Calculated properties

Task: estimate the r2SCAN result for Cu2 Ir1 Li2 O6 (C2/m, monoclinic).
Answer: m$_e$* at 9° from a 2.4 m_e, electron effective mass along a direction 9° from the reciprocal axis c* 5.0 m_e and m$_e$*[010] 5.3 m_e

Task: estimate the r²SCAN+rVV10 result for As1 Sb2 Te6 Tl3 (C2/m, monoclinic).
Answer: m$_e$* at 19° from a 0.11 m_e, m$_e$*[010] 0.13 m_e and electron effective mass along a direction 19° from the reciprocal axis c* 0.15 m_e